Formula; Symmetry; System; Functional; Remark; Isotropic hyperfine coupling constant a_iso for ¹¹⁵In [MHz]; Axial hyperfine parameter b for indium-115 (with A∥ = a + 2b) [MHz]
bixbyite In2O3; Ia-3; Mn on In's site, charge +1, spin 3/2, on the In site with 6 O at a mean 2.18 Å, about S6 symmetry, nucleus: In with 6 O at 2.12 to 2.28 Å, 3.31 Å from the atom with the most spin, mean of 6 alike; HSE06 hybrid DFT; the isotropic part lacks core polarization; 31.8; 1.51
monoclinic IGZO (InGaZnO4); P2/m; (O_i–Al_Ga) defect complex, Ga and Zn ordered in rows, charge +1, spin 1/2, about Cs symmetry, nucleus: In with 6 O at 2.09 to 2.27 Å, 3.01 Å from the atom with the most spin, mean of 2 alike; HSE06 hybrid DFT; the isotropic part lacks core polarization; -70.2; 6.24
indium phosphide (InP); -; P_i, charge +2, spin 1/2, about C3v symmetry, nucleus: In with 5 P at 2.50 to 2.91 Å, 2.91 Å from the atom with the most spin, mean of 3 alike; r2SCAN on HSE06 geometries; "this charge is never the stable one; the isotropic part lacks core polarization; in a test radical the isotropic part was over 25% off the all-electron value"; 93.6; -1.80